First-principles data

Q: What does r2SCAN+rVV10 give for half-Heusler ZrPdSn (temperature: 300)?
A: The lattice thermal conductivity along the most conductive direction at room temperature (BTE, r2SCAN) is 15.91 W/(m K), the lattice contribution to the thermal conductivity at room temperature (directional average, single isotope per element, r2SCAN + BTE) is 17.13 W/(m K), the r2SCAN BTE 4ph share of heat-carrying phonon scattering at room temperature is 5.0 %, the r2SCAN BTE mean free path Λ50 at 50% thermal conductivity accumulation at room temperature is 47.2 nm, the r2SCAN-BTE κl ∥ a at room temperature is 15.91 W/(m K) and the κ_lat,b (300 K, BTE, r2SCAN) is 15.91 W/(m K).